Calculated properties

crystal	case	method	remark	result
the gas-phase dissociation MgCl(NHtBu)⁻ → MgCl + NHtBu⁻	-	ωB97M-V//ωB97X-D3(BJ)	not checked against measurements	dissociation energy D_0 3.15 eV
atomic Si adsorbed on Mo(110) precovered with 16.9 Si per nm²	1.12 nm² cell	RPBE//rev-vdW-DF2	the same calculation in rev-vdW-DF2 missed its lab check on clean surfaces	formation energy ΔEf with respect to gaseous SiH4 and H2 0.35 eV; change in E_ads with respect to the pristine surface (positive = less strongly bound) 1.23 eV
bare rutile SnO2(110)	ligand transfer O* + SF4 → O-SF3* + F*, which hands F to a top Sn atom (originally bonded to 5 O), 1.29 nm² cell	r²SCAN+rVV10	sensitive to the slab's thickness	product-state length of the new F-Sn bond 1.95 angstrom; product-state length of the new S-O bond 1.86 angstrom
iodine-passivated Si(100)-2×1 surface with one iodine atom on each dimer atom	etch step (*Si)2(*SiI)SiI + I2(g) → (*Si)(*SiI)SiI2 + *SiI (I2 breaking the Si-Si back bond), A_cell = 1.18 nm²	HSE06-D3(BJ)//r²SCAN+rVV10	not checked against measurements; includes the strain of a crowded layer	binding energy of the reactant to the surface (negative if bound) -0.41 eV
gaseous H2	name: hydrogen	ωB97M-V//ωB97X-D3(BJ)	-	contribution of hydrogen 1s atomic orbitals to the molecular orbital that loses an electron on vertical ionization 98 %; RMS radius of the orbital vacated by vertical ionization 0.9 angstrom
AlBrI3* on Al-terminated Al3Ta(110)	-	rev-vdW-DF2	this method missed its lab check; a bond is so stretched that an adsorbate may be little more than its pieces; some starts fell apart, so it may be short-lived	energy of formation from Al(s), HBr(g), HI(g) and H2(g) -6.49 eV
amorphous InGaZnO4 (a-InGaZnO4)	O atom (bonded to 2 Ga and 1 Zn at 1.80 to 1.92 Å), sample 8, generated by quenching, no defect introduced	r²SCAN with semicore states	such values missed their lab check; a learned potential made the glass	¹⁷O QCC (C_Q) 4.38 MHz
monoclinic ZrO2	V_Zr, N↑ − N↓ equivalent to 1 μB at q = -3 and 0 μB at q = -4	HISS	one charge is never the lowest (negative U); such barriers missed their lab check, and real ones can be far lower	classical activation energy for electron capture at charge -3, from the CC diagram 0.60 eV; electron capture barrier from Marcus theory (initial charge state -3) 0.62 eV
alpha-Al2O3	Cu_Al, charge +1, spin 1/2, about C1 symmetry, nucleus: O with 3 Al at 1.88 to 1.98 Å and 1 Cu at 1.99 Å, 1.99 Å from the atom with the most spin	HSE	-	¹⁷O HFC principal value Aii (lowest in magnitude) -10.5 MHz; oxygen-17 hyperfine interaction tensor eigenvalue with the middle absolute value -10.9 MHz; largest-magnitude principal value of the ¹⁷O hyperfine tensor -104 MHz; core-polarization contribution to the ¹⁷O isotropic hyperfine coupling constant 25.5 MHz
B4 ZnO	Ta_i	HSE	this charge state isn't settled	shortest Ta–O bond length, q = +5 1.95 angstrom
Q³ α-cristobalite SiO2(101) surface (4.9 SiOH nm⁻²)	band of the torsion of OH bonded to Si (the 3rd highest in wavenumber of 3 such; one mode per cell) at the reacting site after the step O-H* + SiMe2(NMe2)2 → O-SiMe(NMe2)2* + CH4, 1.6 nm² per periodic cell	r²SCAN+rVV10	not checked against measurements; the product may have lower forms; less sure, as it couples to atoms that were held	IR intensity per cell with the field normal to the surface 4.8 km/mol
wurtzite AlN co-doped with Be (4.17% of cation sites) and Hf (4.17% of cation sites)	stress-free, Al44Be2Hf2N48 SQS supercell, one configuration	HSE	the same calculation in r2SCAN+rVV10 missed its lab check	electromechanical coupling factor kt² 8.4 %